DFT results

HSE06-D3(BJ)//r2SCAN+rVV10 gives MoO2Cl2 adsorbed on amorphous WO3 with 4.1 OH per nm² (a model of tungsten's native oxide) (1.46 nm² cell) (remark: not checked against measurements; one patch of a glass that a learned potential made) an energy of molecular adsorption, with negative values meaning bound of -0.87 eV.
r2SCAN+rVV10 gives the etch step (*N)2SiF2 + HF(g) + MeOH(g) → (*N)SiF3 + *NH + CH3OH(g) (HF breaking the Si-N back bond, with MeOH as the proton's relay; once the site has reacted with 1 HF; the site also has a dative bond to *NH2) on β-Si3N4(0001) with 6.0 NH2 and 6.0 NH per nm² (1.50 nm² cell) a newly formed Si–F bond distance in the product state of 1.69 angstrom and a newly formed N–H bond distance in the product state of 1.01 angstrom.
r2SCAN meta-GGA gives an In atom (with a share of the trapped electrons; neighbours O at 2.20, 2.21, 2.22, 2.30 and 2.45 Å; nearest metal Ga at 2.71 Å; 1.98 Å from the defect) at an O vacancy (charge 0; the missing O was bonded to 1 In, 1 Ga and 2 Zn; nearest metals Ga at 1.5 Å, In at 2.0 Å, Zn at 2.1 Å, Zn at 2.8 Å and Zn at 2.9 Å) in amorphous mixed oxide of indium, gallium and zinc in the atomic proportions 5:1:6 (remark: not checked against measurements; a learned potential made the glass; with the core hole its sign may differ) an initial-state chemical shift of the In 1s binding energy from its mean in the defect-free film of 0.25 eV and an initial-state indium 1s core-electron binding energy minus that of the same atom without the defect of 0.33 eV.
scalar-relativistic LDA gives an isolated system of one neutral chromium atom and one neutral iron atom (lowest electronic state obtained, classical binary collision, repulsive part of the potential only, energy in the centre-of-mass frame) (remark: not checked against measurements) a momentum-transfer cross section at 100 eV of 2.79 Å², a momentum-transfer cross section at 300 eV of 1.78 Å², a momentum-transfer cross section at 1000 eV of 0.992 Å² and a momentum-transfer cross section at 3000 eV of 0.519 Å².
PBE0-D3(BJ) on r2SCAN+rVV10 geometries gives the reaction Si-CH3 + HF → Si-F + CH4 of one molecule with one Si-CH3 bond in amorphous SiCN:H dielectric whose H atomic fraction is 39% (represented by Si36N22C28H54) (single typical site: bond length 1.87 Å, Si under attack with 1 H and 3 C neighbors, departing C with 3 H and 1 Si neighbors at 105°, 113° and 114° to the bond) (remark: barely checked against measurements; the glass is a bond-switching model; probably about 0.2 eV too low, to judge by coupled cluster on molecules) a ΔE‡ (relative to the separated gas molecule and glass) of 1.55 eV and an E_act with respect to the molecule's most favorable state next to the bond of 2.06 eV.
r2SCAN meta-GGA gives ZnO (space group P63mc) doped with 2.6×10²¹ cm⁻³ Si (6.25% of the Zn sublattice) (regular array of uncharged dopant atoms, r2SCAN-optimized cell of the undoped host, site point group 3m) (remark: not checked against measurements) an avg. NN bond length at the Si atom of 1.654 angstrom, a distance from Si to its closest neighboring atom of 1.652 angstrom, a length of the longest bond between silicon and its nearest neighbours of 1.662 angstrom, a Si off-center displacement of 0.04 angstrom and an average first-shell distance around the replaced atom in the undoped lattice of 1.973 angstrom.
HSE06 + transition-state theory with a kT/h prefactor gives a C dangling bond (backed by three Si, a C adatom on the hollow site) near the interface of SiO2 on the polar faces of 4H-SiC (model 4) (0.5 Å into the amorphous SiO2 from interface 1, the Si face, (0001), of 4H-SiC against SiO2, total charge 0, reaction: C• + H2 → C-H + H) (remark: one path at one site in one model; the released atom ends up bonded, not free; this method missed its lab check) a lg(kf/s⁻¹), ZPE-corrected, at 125 °C of 8.7, a lg(kf/s⁻¹), ZPE-corrected, at 400 °C of 10.7, a log10 of the reverse-reaction rate per second with zero-point vibrational energy correction, 125 °C of -18.5 and a log10 of the reverse-reaction rate per second with zero-point vibrational energy correction, 400 °C of -5.5.
r2SCAN+rVV10 gives one Sc atom on free-standing graphene with a divacancy whose 4 rim atoms each carry one H (where it lands) (remark: this method missed its lab check) a normal distance to the central plane of the 2D layer of 1.04 angstrom.
r2SCAN+rVV10 with HSE06 band edges predicts that Br_Te in tellurium-I (remark: a charge may not be stable; this method missed its lab check) has a lowest stable charge state of -1 e.
HSE06 hybrid DFT gives Cu on Be's site in wurtzite BeO [P63mc] (remark: less sure for a partly filled d or f shell; the host's gap may be too narrow; this method missed its lab check) a (+1/0) CTL above the VBM of 1.06 eV, a (+1/0) CTL below the CBM of 8.51 eV, a (0/-1) CTL above the VBM of 4.17 eV and a (0/-1) CTL below the CBM of 5.40 eV.
HSE06 hybrid DFT gives C_i in aluminum nitride (charge +1, spin 1/2, about Cs symmetry, nucleus: Al with 4 N at 1.84 to 1.91 Å, 1.91 Å from the atom with the most spin) (remark: the isotropic part lacks core polarization) a smallest-magnitude principal value of the ²⁷Al hyperfine tensor of -7.54 MHz, a principal ²⁷Al hyperfine coupling of second-largest magnitude of -9.81 MHz and a largest-magnitude principal value of the ²⁷Al hyperfine tensor of -9.81 MHz.
RPBE on rescaled rev-vdW-DF2 geometries predicts that Ti(0001) with one Ti atom 2.2 Å below the surface replaced by Mo (remark: the same calculation in rev-vdW-DF2 missed its lab check on pure metals; magnetic, but relaxed without spin; reference state: run without spin, though it may be magnetic) has a solute segregation energy (zero at the corresponding site 4.5 Å deep, negative where this site is more stable) of -0.06 eV.
r2SCAN+rVV10 gives polar orthorhombic (Pca2_1) HfO2, Sn on 6.25% of cation sites, uncompensated O vacancies on 3.12% of O sites (fully relaxed, single Hf30Sn2O62 SQS) (remark: not checked against measurements) a Hill-averaged bulk modulus of 198 GPa and an isotropic aggregate shear modulus, (GV + GR)/2 of 108 GPa.
DD-PBE0 on HSE06 geometries gives Fe_Ga–V_N in gallium nitride (q = 0, S = 2, approx. Cs point group) a total spin population on the Fe atoms of 3.63 electrons, a total spin population on the Ga atoms of 0.07 electrons and a total spin population on the N atoms of 0.29 electrons.
RPBE gives a single Cu adatom on the fcc Cu (331) surface (larger simulation cell, 180 sites, ideal bulk termination) (remark: not checked against measurements) an energy of formation, E_f, measured from the bulk of 0.24 eV.
rev-vdW-DF2 predicts that Rh2Al9 [P21/c] has a shortest Al-Al interatomic distance of 2.744 angstrom and a shortest Al-Rh interatomic distance of 2.459 angstrom.